Relaxed structures from a DFT study of interstitial Fe in Al8SbAs7 (F-43m)

They can include metastable forms and reference structures, such as a clean host or a free molecule. Learned potentials proposed many of the starting structures, and made any amorphous part.

A periodic cell (Al32As28FeSb4, charge +4), relaxed in r2SCAN with forces of up to 0.13 eV/Å left:
65
Lattice="0 11.485 0 -11.485 0 0 0 0 11.485" pbc="T T T"
Sb -5.756 5.727 0.032
As -8.619 8.602 0.042
Sb -0.026 11.424 0.018
As -5.774 11.479 -0.001
As -2.89 2.853 0.095
Fe -1.362 1.538 1.366
Al -1.449 4.456 1.447
Al -7.184 10.066 1.437
Al -4.473 1.434 1.473
Al -9.918 1.542 1.521
Al -7.276 4.242 1.507
Al -10.085 7.179 1.452
Al -4.26 7.244 1.504
Al -1.554 9.887 1.548
As -2.823 0.153 2.818
As -5.783 2.909 2.902
As -0.1 2.856 2.896
As -2.908 5.747 2.904
As -8.616 5.775 2.863
As -5.753 8.628 2.854
As -0.001 8.616 2.903
As -8.645 11.467 2.878
Al -7.258 1.501 4.243
Al -9.888 4.309 4.315
Al -4.342 4.322 4.339
Al -7.168 7.188 4.328
Al -1.505 7.242 4.256
Al -4.258 9.933 4.262
Al -10.073 10.056 4.335
Al -1.476 1.437 4.473
Sb -5.712 0.022 5.708
As -8.618 8.624 5.731
As -8.616 2.838 5.774
As -2.908 2.908 5.782
Sb -0.033 5.726 5.751
As -5.758 5.752 5.755
As -2.855 8.623 5.755
As -0.004 11.477 5.77
Al -10.074 1.42 7.187
Al -7.181 4.329 7.178
Al -9.959 7.242 7.233
Al -4.33 7.186 7.168
Al -7.216 9.983 7.212
Al -1.438 10.064 7.182
Al -4.248 1.5 7.257
Al -1.509 4.243 7.271
As -8.601 0.017 8.597
As -5.778 2.838 8.615
As -11.464 2.885 8.624
As -8.625 5.732 8.621
As -2.866 5.772 8.615
As -5.735 8.623 8.615
As -0.044 8.601 8.619
As -2.881 11.466 8.641
Al -1.521 1.545 9.908
Al -4.32 4.308 9.889
Al -9.877 9.889 9.877
Al -7.235 7.242 9.957
Al -7.194 1.421 10.071
Al -10.066 4.33 10.063
Al -1.453 7.177 10.084
Al -4.339 10.056 10.069
As -8.633 2.883 11.463
As -11.482 5.768 11.482
As -2.908 8.614 11.479

A periodic cell (Al32As28FeSb4, charge +4, atomic moments summing to 3.6 μB), relaxed in r2SCAN:
65
Lattice="0 11.485 0 -11.485 0 0 0 0 11.485" pbc="T T T"
As -5.76 0.006 0.007
Sb -5.741 5.733 0.021
As -11.473 5.777 0.002
As -8.604 8.617 0.035
As -2.874 2.884 0.066
Al -10.063 7.194 1.447
Al -7.178 10.08 1.447
Fe -1.434 1.437 1.456
Al -9.909 1.538 1.53
Al -4.442 1.456 1.464
Al -7.25 4.26 1.514
Al -1.439 4.465 1.459
Al -4.245 7.287 1.514
Al -1.513 9.938 1.529
As -2.888 0.047 2.901
As -5.761 2.908 2.913
As -0.051 2.891 2.893
As -8.607 5.78 2.864
As -2.903 5.766 2.914
As -11.468 8.633 2.896
As -5.77 8.623 2.872
As -8.621 11.477 2.9
Al -7.241 1.514 4.271
Al -9.89 4.324 4.318
Al -7.175 7.184 4.34
Al -1.493 7.285 4.268
Al -4.293 9.93 4.318
Al -10.059 10.068 4.345
Al -4.337 4.339 4.351
Al -1.448 1.457 4.457
Sb -5.742 0.006 5.747
Sb -0.015 5.736 5.747
As -8.615 8.628 5.74
As -11.479 0.006 5.775
As -8.608 2.862 5.777
As -2.9 2.908 5.775
As -5.75 5.764 5.765
As -2.859 8.62 5.78
Al -10.06 1.442 7.194
Al -7.165 4.335 7.184
Al -4.324 7.184 7.191
Al -9.96 7.266 7.248
Al -7.229 9.988 7.245
Al -1.431 10.077 7.19
Al -4.248 1.513 7.261
Al -1.495 4.26 7.267
As -8.595 0.033 8.608
As -11.463 2.896 8.63
As -5.761 2.863 8.626
As -8.612 5.735 8.626
As -2.849 5.779 8.621
As -5.729 8.628 8.625
As -0.022 8.615 8.615
As -2.886 11.473 8.632
Al -1.508 1.532 9.927
Al -4.281 4.317 9.921
Al -9.879 9.918 9.898
Al -7.228 7.268 9.985
Al -7.18 1.441 10.076
Al -10.055 4.339 10.07
Al -1.43 7.193 10.077
Al -4.332 10.066 10.071
As -8.617 2.897 11.477
As -2.883 8.634 11.479
Sb -11.441 11.436 11.451

A periodic cell (Al32As28FeSb4, atomic moments summing to 2.1 μB), relaxed in r2SCAN:
65
Lattice="0 11.485 0 -11.485 0 0 0 0 11.485" pbc="T T T"
Al -4.304 1.438 1.422
Al -1.433 4.307 1.426
Al -10.046 7.179 1.423
Al -7.176 10.052 1.426
Al -9.998 1.485 1.496
Al -7.248 4.233 1.476
Al -4.242 7.241 1.487
Al -1.489 9.992 1.492
As -2.869 0.007 2.866
As -5.726 2.875 2.868
As -0.003 2.872 2.869
Fe -5.715 5.731 2.873
As -2.867 5.736 2.872
As -8.609 5.753 2.867
As -11.476 8.613 2.867
As -5.745 8.619 2.871
As -8.612 11.479 2.869
Al -7.235 1.496 4.247
Al -9.988 4.247 4.248
Al -1.492 7.238 4.249
Al -4.244 9.993 4.25
Al -1.427 1.426 4.306
Al -4.284 4.286 4.341
Al -7.191 7.193 4.332
Al -10.055 10.053 4.308
As -11.481 0 5.741
Sb -5.742 0 5.739
As -8.608 2.875 5.743
As -5.733 5.749 5.74
Sb 0.001 5.742 5.739
As -8.622 8.618 5.747
As -2.864 8.619 5.743
As -2.86 2.856 5.75
Al -10.048 1.433 7.168
Al -4.254 1.483 7.241
Al -1.486 4.249 7.237
Al -7.171 4.312 7.169
Al -9.997 7.229 7.239
Al -4.303 7.18 7.168
Al -7.232 9.994 7.235
Al -1.428 10.053 7.172
As -8.611 0.008 8.609
As -11.472 2.87 8.61
As -5.746 2.872 8.612
As -8.612 5.737 8.613
As -2.867 5.747 8.609
As -5.736 8.614 8.61
As -0.005 8.613 8.612
As -2.868 11.476 8.613
Al -1.487 1.49 9.985
Al -4.24 4.243 9.989
Al -7.241 7.242 9.99
Al -9.992 9.995 9.985
Al -7.17 1.429 10.053
Al -10.053 4.31 10.054
Al -1.431 7.17 10.053
Al -4.312 10.05 10.053
As -5.739 0.001 11.483
As -8.62 2.861 11.478
As -2.862 2.87 11.479
As -11.482 5.743 11.484
Sb -5.741 5.742 11.465
As -8.613 8.621 11.481
As -2.868 8.613 11.479
Sb -11.484 11.483 11.479

A periodic cell (Al32As28FeSb4, atomic moments summing to 3.1 μB), relaxed in r2SCAN:
65
Lattice="0 11.485 0 -11.485 0 0 0 0 11.485" pbc="T T T"
As -2.859 2.864 0.015
Sb -5.756 5.726 0.01
As -8.618 8.623 0.016
Al -4.31 1.422 1.436
Al -1.413 4.305 1.429
Al -10.061 7.172 1.436
Al -7.176 10.069 1.429
Al -10.004 1.477 1.493
Al -7.337 4.148 1.452
Al -4.177 7.306 1.468
Al -1.483 9.999 1.497
Fe -5.734 5.73 2.782
As -8.611 0.004 2.87
As -2.864 0.003 2.873
As -11.478 2.87 2.87
As -5.739 2.883 2.864
As -8.602 5.742 2.864
As -2.854 5.743 2.864
As -11.478 8.618 2.873
As -5.739 8.628 2.864
Al -1.417 1.419 4.306
Al -7.237 1.495 4.258
Al -9.989 4.245 4.258
Al -4.287 4.301 4.346
Al -7.178 7.19 4.34
Al -1.488 7.245 4.262
Al -4.238 9.995 4.261
Al -10.06 10.063 4.307
As -11.481 0 5.745
Sb -5.739 0 5.743
As -2.852 2.861 5.74
Sb 0.001 5.743 5.744
As -8.617 8.627 5.738
As -8.605 2.877 5.76
As -5.73 5.751 5.774
As -2.871 8.611 5.763
Al -10.053 1.427 7.177
Al -4.246 1.491 7.235
Al -1.49 4.248 7.242
Al -7.171 4.311 7.199
Al -9.989 7.236 7.232
Al -4.306 7.176 7.213
Al -7.233 9.992 7.241
Al -1.426 10.054 7.178
As -2.865 0.002 8.605
As -5.735 2.87 8.617
As 0 2.866 8.605
As -8.612 5.747 8.617
As -2.862 5.744 8.627
As -11.478 8.616 8.605
As -5.738 8.619 8.627
As -8.616 11.48 8.605
Al -7.167 1.406 10.02
Al -1.491 1.49 9.989
Al -4.234 4.235 10.002
Al -10.075 4.314 10.021
Al -7.247 7.247 10.002
Al -1.409 7.165 10.033
Al -9.993 9.991 9.991
Al -4.317 10.072 10.033
As -8.657 2.824 11.411
As -2.839 8.643 11.434
As -5.739 0.005 11.477
As -11.477 5.743 11.476
Sb -0.002 11.482 11.482

A periodic cell (Al32As28FeSb4, charge -2, atomic moments summing to 1.8 μB), relaxed in r2SCAN with forces of up to 0.14 eV/Å left:
65
Lattice="0 11.485 0 -11.485 0 0 0 0 11.485" pbc="T T T"
Sb -0.043 0.026 0.028
As -2.9 2.899 0.033
As -2.913 8.57 0.031
As -8.666 8.666 0.044
Al -4.316 1.369 1.436
Al -1.392 4.319 1.444
Al -9.993 1.512 1.498
Al -7.307 4.339 1.536
Al -10.128 7.216 1.464
Al -1.527 9.978 1.508
Al -7.199 10.092 1.475
Al -4.323 7.216 1.592
Fe -4.993 4.927 2.211
As -5.725 2.788 2.831
As -8.646 0.031 2.898
As -0.003 2.867 2.888
As -2.755 5.722 2.906
As -8.736 5.791 2.859
As -5.78 8.697 2.897
As -0.025 8.668 2.915
As -2.867 11.482 2.897
Al -6.388 6.341 3.527
Al -1.436 1.435 4.321
Al -7.271 1.54 4.261
Al -10.031 4.294 4.262
Al -1.52 7.285 4.289
Al -4.294 10.025 4.275
Al -4.33 4.4 4.436
Al -10.031 10.047 4.404
As -8.563 8.593 5.692
Sb -5.781 0.042 5.764
As -0.015 0.031 5.772
As -8.635 2.932 5.77
As -2.864 2.876 5.751
Sb -0.007 5.798 5.775
As -2.916 8.651 5.789
As -5.741 5.778 5.884
Al -10.077 1.469 7.197
Al -4.261 1.503 7.241
Al -1.494 4.282 7.234
Al -7.19 4.358 7.229
Al -9.969 7.344 7.209
Al -7.329 10 7.208
Al -1.454 10.089 7.205
Al -4.349 7.214 7.251
As -8.641 0.043 8.629
As -2.898 0.014 8.649
As -5.761 2.868 8.618
As -0.017 2.906 8.634
As -8.656 5.787 8.633
As -2.861 5.775 8.622
As -0.029 8.646 8.634
As -5.785 8.677 8.639
Al -1.519 1.524 10.011
Al -4.251 4.256 9.957
Al -7.303 7.31 10.006
Al -10.032 10.039 10.006
Al -7.186 1.441 10.063
Al -10.056 4.337 10.068
Al -1.445 7.192 10.068
Al -4.334 10.044 10.088
Sb -5.784 5.752 11.359
As -8.607 2.891 11.483
As -0.009 5.768 11.479
As -5.769 11.479 11.48

A periodic cell (Al32As28FeSb4, charge -4), relaxed in r2SCAN with forces of up to 0.17 eV/Å left:
65
Lattice="0 11.485 0 -11.485 0 0 0 0 11.485" pbc="T T T"
As -8.655 2.916 0.041
As -2.869 2.878 0.032
As -0.023 5.794 0.024
As -2.897 8.659 0.036
As -5.794 0.03 0.051
As -8.624 8.654 0.148
Al -1.44 10.093 1.438
Al -10.073 1.452 1.458
Al -4.332 1.464 1.468
Al -7.246 4.272 1.501
Al -1.457 4.327 1.46
Al -10.071 7.226 1.492
Al -4.255 7.261 1.509
Al -7.227 10.075 1.529
As -8.681 0.021 2.927
As -2.875 0.033 2.876
As -5.757 2.887 2.894
As -0.03 2.878 2.871
As -2.895 5.749 2.894
As -8.616 5.759 2.883
As -5.746 8.624 2.89
As -0.036 8.66 2.894
Al -9.981 4.234 4.23
Al -4.242 9.991 4.245
Al -7.273 1.498 4.262
Al -1.467 1.464 4.333
Al -4.338 4.307 4.34
Al -7.21 7.21 4.327
Al -1.507 7.26 4.252
Al -10.088 10.033 4.391
As -8.634 2.875 5.747
Sb -11.466 5.757 5.736
As -8.597 8.648 5.678
As -2.886 8.621 5.745
As -0.051 0.03 5.795
As -2.894 2.885 5.758
As -5.773 5.755 5.775
Sb -5.754 11.484 5.753
Al -10.097 1.499 7.223
Al -7.213 4.277 7.215
Al -1.5 4.27 7.246
Al -4.322 7.208 7.211
Al -1.529 10.074 7.228
Al -4.262 1.497 7.273
Al -10.071 7.307 7.309
Al -7.322 10.093 7.319
Fe -7.927 7.935 7.922
As -5.746 2.874 8.637
As -8.604 5.675 8.609
As -2.88 5.758 8.618
As -5.68 8.645 8.595
As -0.149 8.653 8.625
As -2.927 0.022 8.681
As -8.669 0.161 8.67
As -0.041 2.914 8.655
Al -9.265 9.262 9.263
Al -4.228 4.233 9.983
Al -7.223 1.499 10.099
Al -1.457 1.451 10.076
Al -10.054 4.363 10.052
Al -1.493 7.225 10.073
Al -7.307 7.307 10.069
Al -4.392 10.032 10.086
Sb -11.323 11.354 11.327
Sb -5.734 5.756 11.465

A periodic cell (Al32As28FeSb4, charge -3, atomic moments summing to 1 μB), relaxed in r2SCAN with forces of up to 0.13 eV/Å left:
65
Lattice="0 11.485 0 -11.485 0 0 0 0 11.485" pbc="T T T"
As -5.795 0.032 0.049
As -8.657 2.909 0.05
As -2.871 2.874 0.034
As -0.027 5.794 0.028
As -2.887 8.665 0.041
As -8.617 8.651 0.15
Al -10.086 1.44 1.448
Al -1.427 10.109 1.431
Al -4.338 1.461 1.466
Al -7.246 4.277 1.494
Al -1.458 4.336 1.455
Al -10.078 7.224 1.486
Al -4.258 7.255 1.492
Al -7.222 10.088 1.52
As -8.679 0.03 2.926
As -2.873 0.035 2.874
As -5.766 2.896 2.902
As -0.035 2.874 2.868
As -8.628 5.753 2.876
As -2.899 5.758 2.899
As -5.738 8.63 2.878
As -0.041 8.663 2.892
Al -9.997 4.237 4.235
Al -4.247 10.002 4.248
Al -7.262 1.489 4.274
Al -1.465 1.461 4.337
Al -4.349 4.335 4.348
Al -7.203 7.205 4.297
Al -1.494 7.254 4.26
Al -10.093 10.048 4.379
As -8.64 2.869 5.746
Sb -11.464 5.754 5.738
As -8.598 8.645 5.669
As -2.878 8.63 5.74
As -0.05 0.031 5.795
As -2.901 2.898 5.765
As -5.785 5.771 5.784
Sb -5.76 11.471 5.761
Al -10.103 1.493 7.224
Al -7.212 4.274 7.21
Al -1.493 4.278 7.247
Al -4.299 7.208 7.205
Al -1.521 10.087 7.224
Al -4.272 1.49 7.263
Al -10.068 7.298 7.3
Al -7.328 10.087 7.327
Fe -7.895 7.895 7.91
As -5.747 2.871 8.639
As -8.623 5.66 8.617
As -2.875 5.754 8.625
As -5.668 8.648 8.603
As -0.144 8.651 8.615
As -2.925 0.032 8.682
As -8.684 0.154 8.683
As -0.048 2.91 8.659
Al -9.275 9.265 9.28
Al -4.235 4.24 9.995
Al -1.448 1.442 10.087
Al -7.224 1.494 10.101
Al -10.068 4.355 10.07
Al -1.483 7.225 10.075
Al -7.306 7.295 10.075
Al -4.378 10.049 10.095
Sb -11.301 11.341 11.3
Sb -5.737 5.754 11.466

A periodic cell (Al32As28FeSb4, charge -1, atomic moments summing to 1.4 μB), relaxed in r2SCAN:
65
Lattice="0 11.485 0 -11.485 0 0 0 0 11.485" pbc="T T T"
Sb -0.044 0.029 0.034
As -2.907 2.912 0.044
As -0.005 5.77 0.003
As -2.894 8.595 0.006
As -8.669 8.673 0.039
As -5.765 11.482 0.009
Al -4.327 1.398 1.446
Al -1.398 4.325 1.448
Al -9.991 1.503 1.513
Al -7.342 4.291 1.494
Al -10.106 7.221 1.46
Al -1.524 9.979 1.516
Al -7.203 10.081 1.47
Al -4.268 7.251 1.554
Fe -4.976 4.915 2.204
As -8.648 0.009 2.913
As -2.883 0.002 2.895
As -5.778 2.816 2.856
As -0.002 2.876 2.892
As -8.714 5.76 2.85
As -2.769 5.761 2.919
As -5.756 8.671 2.874
As -0.003 8.672 2.92
Al -6.402 6.354 3.532
Al -1.438 1.434 4.318
Al -7.298 1.522 4.29
Al -10.024 4.286 4.277
Al -1.502 7.317 4.307
Al -4.29 10.013 4.279
Al -4.287 4.369 4.443
Al -10.016 10.029 4.434
As -8.533 8.555 5.663
Sb -5.791 0.021 5.771
As -0.02 0.03 5.764
As -8.649 2.919 5.787
As -2.854 2.861 5.759
Sb -11.483 5.809 5.781
As -2.908 8.664 5.797
As -5.729 5.75 5.853
Al -10.087 1.456 7.206
Al -4.269 1.504 7.244
Al -1.499 4.283 7.235
Al -7.202 4.352 7.218
Al -4.346 7.221 7.225
Al -9.953 7.369 7.2
Al -7.359 9.981 7.195
Al -1.444 10.095 7.213
As -8.634 0.041 8.633
As -5.766 2.88 8.622
As -0.021 2.911 8.637
As -8.652 5.799 8.623
As -2.876 5.777 8.618
As -0.03 8.636 8.636
As -5.791 8.677 8.617
As -2.901 0.023 8.65
Al -1.524 1.534 10.017
Al -4.257 4.265 9.968
Al -7.313 7.332 9.994
Al -10.036 10.04 9.999
Al -7.186 1.439 10.065
Al -10.056 4.344 10.059
Al -1.444 7.192 10.064
Al -4.338 10.048 10.075
Sb -5.801 5.774 11.395
As -8.635 2.869 11.463

A periodic cell (Al32As28FeSb4, charge -1, atomic moments summing to 3.3 μB), relaxed in r2SCAN with forces of up to 0.11 eV/Å left:
65
Lattice="0 11.485 0 -11.485 0 0 0 0 11.485" pbc="T T T"
As -2.86 2.862 0.016
Sb -5.756 5.725 0.012
As -8.62 8.622 0.016
Sb -0.001 11.483 -0.001
Al -4.303 1.42 1.444
Al -1.421 4.293 1.44
Al -10.062 7.179 1.444
Al -7.189 10.061 1.441
Al -9.992 1.49 1.5
Al -7.345 4.139 1.476
Al -4.167 7.316 1.484
Al -1.494 9.987 1.502
Fe -5.732 5.737 2.776
As -8.612 0.006 2.868
As -2.862 0.003 2.87
As -11.477 2.869 2.868
As -5.731 2.877 2.863
As -2.851 5.741 2.863
As -8.607 5.751 2.864
As -11.478 8.62 2.871
As -5.74 8.632 2.862
Al -7.247 1.507 4.249
Al -9.977 4.235 4.249
Al -1.422 1.425 4.302
Al -4.289 4.303 4.342
Al -7.175 7.19 4.338
Al -1.497 7.255 4.255
Al -4.227 9.986 4.255
Al -10.055 10.06 4.303
As -11.482 0 5.743
Sb -5.74 0.001 5.739
As -2.853 2.86 5.729
Sb -11.482 5.742 5.738
As -8.62 8.627 5.727
As -8.605 2.878 5.763
As -5.734 5.747 5.778
As -2.872 8.611 5.767
Al -10.049 1.43 7.182
Al -4.239 1.497 7.236
Al -1.496 4.24 7.24
Al -7.178 4.304 7.21
Al -9.985 7.242 7.234
Al -4.306 7.176 7.216
Al -7.241 9.985 7.239
Al -1.433 10.048 7.184
As -2.865 0.003 8.603
As -11.482 2.868 8.603
As -5.731 2.869 8.617
As -2.86 5.743 8.624
As -8.613 5.751 8.617
As -11.478 8.616 8.604
As -5.738 8.622 8.624
As -8.613 11.482 8.603
Al -7.169 1.411 10.021
Al -1.497 1.497 9.984
Al -4.226 4.23 10
Al -10.071 4.313 10.022
Al -1.411 7.167 10.032
Al -7.252 7.255 10
Al -9.986 9.985 9.986
Al -4.314 10.07 10.032
As -8.653 2.828 11.407
As -2.841 8.64 11.427
As -5.741 0 11.48
As -11.481 5.741 11.48

A periodic cell (Al32As28FeSb4, charge +1, atomic moments summing to 2.9 μB), relaxed in r2SCAN:
65
Lattice="0 11.485 0 -11.485 0 0 0 0 11.485" pbc="T T T"
Sb -11.479 0.006 0.002
As -5.729 0.012 0.013
As -2.848 2.874 0.018
Sb -5.735 5.744 0.033
As -11.469 5.752 0.013
As -8.607 8.634 0.017
Al -4.289 1.442 1.435
Al -1.411 4.307 1.433
Al -10.038 7.192 1.434
Al -7.174 10.07 1.433
Al -10 1.482 1.511
Al -7.316 4.164 1.455
Al -4.157 7.324 1.475
Al -1.472 10.009 1.506
Fe -5.711 5.77 2.819
As -8.6 0.008 2.885
As -2.86 0.014 2.88
As -11.473 2.882 2.885
As -5.735 2.898 2.878
As -8.584 5.746 2.879
As -2.857 5.751 2.879
As -11.467 8.621 2.879
As -5.729 8.624 2.879
Al -1.411 1.429 4.318
Al -7.237 1.505 4.276
Al -9.976 4.245 4.278
Al -1.479 7.26 4.274
Al -4.222 10.003 4.275
Al -10.052 10.07 4.318
Al -4.256 4.29 4.374
Al -7.192 7.225 4.374
Sb -5.734 0.006 5.749
Sb -11.478 5.748 5.75
As -11.473 0.008 5.755
As -8.603 2.878 5.773
As -2.844 2.855 5.762
As -5.731 5.751 5.762
As -8.626 8.637 5.763
As -2.854 8.628 5.768
Al -10.047 1.434 7.189
Al -7.174 4.308 7.2
Al -4.288 7.194 7.192
Al -1.415 10.067 7.189
Al -4.246 1.494 7.253
Al -1.482 4.258 7.251
Al -9.988 7.234 7.253
Al -7.223 10 7.25
As -8.603 0.008 8.618
As -2.857 0.009 8.619
As -11.473 2.879 8.618
As -5.731 2.885 8.633
As -8.596 5.751 8.633
As -2.862 5.755 8.63
As -11.472 8.624 8.619
As -5.726 8.618 8.63
Al -7.157 1.421 10.047
Al -1.48 1.5 9.997
Al -4.221 4.246 10.015
Al -10.061 4.324 10.047
Al -1.402 7.176 10.049
Al -7.235 7.26 10.016
Al -9.983 10.004 9.998
Al -4.305 10.079 10.049
As -8.649 2.833 11.443
As -2.826 8.655 11.446

A periodic cell (Al32As28FeSb4, charge +3, atomic moments summing to 1.6 μB), relaxed in r2SCAN with forces of up to 0.12 eV/Å left:
65
Lattice="0 11.485 0 -11.485 0 0 0 0 11.485" pbc="T T T"
As -2.946 2.896 0.024
Sb -5.759 5.737 0.02
As -0.012 5.742 0.013
As -8.622 8.611 0.025
As -2.901 8.604 -0.001
As -5.772 11.48 0.003
Al -4.419 1.438 1.448
Fe -1.366 1.537 1.363
Al -10.085 7.179 1.438
Al -7.188 10.065 1.44
Al -9.98 1.54 1.528
Al -7.261 4.24 1.501
Al -1.446 4.364 1.455
Al -4.261 7.251 1.514
Al -1.516 9.926 1.508
As -8.6 5.786 2.85
As -2.865 0.048 2.857
As -5.772 2.885 2.898
As -2.904 5.729 2.9
As -5.763 8.628 2.877
As -0.006 8.607 2.895
As -8.647 11.469 2.885
As -0.031 2.903 2.962
Al -7.262 1.503 4.255
Al -9.902 4.327 4.28
Al -4.343 4.312 4.34
Al -7.172 7.186 4.328
Al -1.513 7.248 4.257
Al -4.256 9.978 4.265
Al -10.078 10.05 4.332
Al -1.449 1.446 4.415
Sb -5.747 0 5.745
As -8.623 8.619 5.735
As -8.624 2.867 5.767
As -2.907 2.882 5.771
Sb -0.02 5.737 5.756
As -5.756 5.752 5.754
As -2.876 8.621 5.764
As -0.01 11.478 5.765
Al -10.078 1.434 7.178
Al -7.176 4.324 7.176
Al -9.969 7.249 7.242
Al -4.331 7.182 7.173
Al -7.233 9.98 7.229
Al -1.438 10.059 7.185
Al -4.262 1.503 7.265
Al -1.505 4.239 7.255
As -8.59 0.037 8.585
As -11.481 2.877 8.632
As -5.771 2.868 8.629
As -8.623 5.726 8.622
As -2.853 5.782 8.6
As -5.74 8.619 8.618
As -0.025 8.607 8.622
As -2.89 11.461 8.638
Al -4.281 4.326 9.907
Al -9.882 9.943 9.881
Al -1.53 1.536 9.958
Al -7.244 7.251 9.968
Al -7.19 1.436 10.077
Al -10.071 4.325 10.066
Al -1.44 7.175 10.083
Al -4.338 10.049 10.075
Sb -11.459 11.384 11.449
As -8.644 2.877 11.481

A periodic cell (Al32As28FeSb4, charge +3, atomic moments summing to 3 μB), relaxed in r2SCAN:
65
Lattice="0 11.485 0 -11.485 0 0 0 0 11.485" pbc="T T T"
As -5.73 0.008 0.025
As -2.856 2.871 0.022
As -11.474 5.751 0.025
As -8.611 8.625 0.022
Al -4.286 1.436 1.434
Al -1.417 4.305 1.428
Al -10.045 7.194 1.434
Al -7.177 10.065 1.428
Al -9.982 1.499 1.523
Al -7.34 4.141 1.474
Al -4.109 7.374 1.475
Al -1.467 10.014 1.518
Fe -5.702 5.779 2.652
As -2.863 0.015 2.878
As -5.722 2.907 2.889
As -0.002 2.882 2.886
As -2.885 5.736 2.896
As -8.575 5.759 2.889
As -11.466 8.618 2.878
As -5.746 8.597 2.896
As -8.6 11.48 2.885
Al -1.405 1.415 4.324
Al -7.243 1.522 4.284
Al -9.96 4.239 4.285
Al -1.478 7.285 4.28
Al -4.197 10.004 4.281
Al -10.066 10.076 4.324
Al -4.238 4.253 4.408
Al -7.228 7.243 4.408
As -5.733 5.748 5.73
Sb -0.001 5.742 5.739
Sb -5.74 11.481 5.74
As -11.473 0.008 5.763
As -2.823 2.836 5.782
As -8.611 2.87 5.78
As -2.856 8.626 5.774
As -8.646 8.658 5.782
Al -10.051 1.429 7.196
Al -7.174 4.308 7.186
Al -4.29 7.191 7.182
Al -1.411 10.07 7.187
Al -4.231 1.5 7.268
Al -1.474 4.257 7.266
Al -9.982 7.249 7.268
Al -7.224 10.007 7.266
As -8.601 0.015 8.621
As -11.466 2.88 8.621
As -5.743 2.882 8.629
As -8.6 5.738 8.629
As -2.867 5.761 8.624
As -5.72 8.615 8.624
As 0 8.624 8.626
As -2.857 11.481 8.626
Al -1.478 1.522 9.992
Al -4.189 4.226 9.987
Al -7.256 7.293 9.987
Al -9.961 10.004 9.992
Al -7.152 1.411 10.055
Al -10.07 4.329 10.055
Al -1.397 7.165 10.053
Al -4.317 10.084 10.053
As -8.65 2.831 11.434
As -2.809 8.672 11.427
Sb -5.744 5.737 11.484
Sb -0.002 11.481 11.476

A periodic cell (Al32As28FeSb4, charge +2, atomic moments summing to 3.5 μB), relaxed in r2SCAN with forces of up to 0.11 eV/Å left:
65
Lattice="0 11.485 0 -11.485 0 0 0 0 11.485" pbc="T T T"
As -8.611 2.886 0.002
As -5.712 11.477 0.003
Al -4.291 1.438 1.415
Al -1.4 4.324 1.414
Al -10.033 7.183 1.411
Al -7.146 10.055 1.428
Al -9.972 1.49 1.49
Al -7.203 4.25 1.475
Al -4.208 7.229 1.461
Al -1.452 9.981 1.462
As -2.818 0.028 2.827
As -2.838 5.744 2.849
As -8.559 5.77 2.837
As -5.719 8.604 2.846
As -11.468 2.867 2.855
As -5.699 2.889 2.859
As -11.447 8.619 2.853
As -8.591 11.478 2.869
Al -4.112 9.92 4.127
Al -7.208 1.516 4.191
Al -9.994 4.313 4.155
Al -1.45 7.229 4.218
Al -1.406 1.437 4.301
Al -4.276 4.332 4.288
Al -7.143 7.181 4.303
Al -10.038 10.053 4.298
As -2.851 2.888 5.71
Sb -11.45 5.739 5.729
As -5.706 5.753 5.722
As -8.6 8.611 5.713
As -2.83 8.605 5.734
Sb -5.658 11.405 5.669
As -11.476 11.478 5.722
As -8.635 2.886 5.756
Fe -7.115 1.489 7.113
Al -10.134 1.442 7.172
Al -4.184 1.518 7.221
Al -1.466 4.25 7.213
Al -7.154 4.404 7.173
Al -9.972 7.241 7.221
Al -4.29 7.184 7.157
Al -7.212 9.932 7.218
Al -1.413 10.057 7.16
As -8.583 0.023 8.592
As -11.478 2.89 8.624
As -5.743 2.886 8.649
As -8.606 5.759 8.621
As -2.824 5.77 8.571
As -11.466 8.621 8.589
As -5.706 8.613 8.609
As -2.858 11.478 8.602
Al -1.48 1.491 9.982
Al -4.143 4.313 10.007
Al -7.208 7.243 9.987
Al -1.4 7.185 10.043
Al -9.993 9.96 10.009
Al -4.289 10.053 10.047
Al -7.156 1.444 10.141
Al -10.04 4.322 10.053
Sb -11.456 0.011 11.466
As -2.84 2.869 11.481
Sb -5.716 5.737 11.463
As -11.461 5.754 11.471
As -8.576 8.62 11.483
As -2.844 8.62 11.457

A periodic cell (Al32As28FeSb4, charge +1, atomic moments summing to 2.9 μB), relaxed in r2SCAN with forces of up to 0.25 eV/Å left:
65
Lattice="0 11.485 0 -11.485 0 0 0 0 11.485" pbc="T T T"
As -5.743 0.001 0.022
As -8.595 2.889 0.024
As -2.875 2.873 0.02
As -11.482 5.738 0.023
Sb -5.742 5.744 0.021
As -8.61 8.607 0.021
As -2.884 8.6 0.032
Sb -11.483 11.481 0.014
Al -4.315 1.443 1.44
Al -1.448 4.311 1.442
Al -10.044 7.17 1.442
Al -7.174 10.039 1.439
Al -9.967 1.522 1.495
Al -7.221 4.262 1.53
Al -4.263 7.224 1.53
Al -1.52 9.973 1.505
As -2.881 0.014 2.913
As -5.731 2.869 2.898
As -0.017 2.873 2.911
As -2.873 5.73 2.899
As -8.615 5.753 2.896
As -11.468 8.616 2.914
As -5.758 8.611 2.898
As -8.618 11.466 2.91
Fe -0.011 0.073 3.003
Al -7.23 1.502 4.282
Al -9.979 4.255 4.283
Al -4.328 4.324 4.342
Al -7.161 7.154 4.342
Al -1.506 7.224 4.284
Al -4.262 9.971 4.287
Al -1.557 1.539 4.382
Al -9.946 9.941 4.385
As -11.483 0.002 5.687
As -8.603 2.88 5.766
As -2.923 2.914 5.83
As -5.743 5.739 5.781
Sb -0.001 5.74 5.765
As -8.565 8.562 5.827
As -2.879 8.601 5.768
Sb -5.744 11.483 5.765
Al -10.041 1.436 7.169
Al -7.175 4.309 7.207
Al -4.311 7.168 7.207
Al -1.439 10.043 7.169
Al -4.275 1.476 7.293
Al -1.483 4.268 7.289
Al -10.007 7.213 7.288
Al -7.212 9.997 7.289
As -8.622 0.006 8.634
As -11.474 2.856 8.631
As -8.612 5.729 8.648
As -0.012 8.622 8.636
As -2.859 11.471 8.635
As -5.757 2.873 8.651
As -2.871 5.757 8.652
As -5.723 8.609 8.65
Al -1.505 1.502 10.011
Al -4.254 4.253 10.015
Al -7.231 7.23 10.012
Al -9.978 9.976 10.009
Al -7.181 1.43 10.079
Al -10.053 4.302 10.077
Al -1.433 7.176 10.086
Al -4.306 10.049 10.084
